Computed values

orthorhombic BaAg4Te3 (space group Cmcm) (wavelength: 850, thickness: 1500, diameter: 30, bias: 3, gap: HSE06, bands: hse06, electron mobility: 250, hole mobility: 35) was studied in a photodiode's simulation (drift-diffusion from r2SCAN+rVV10 and HSE06, with an input set by hand) (remark: with an input set by hand), where its photodiode bandwidth equals 11.23 GHz, its quantum efficiency at 850 nm equals 100 %, its bandwidth-efficiency product equals 11.22 GHz and its saturation current density equals 1277.2 A/cm².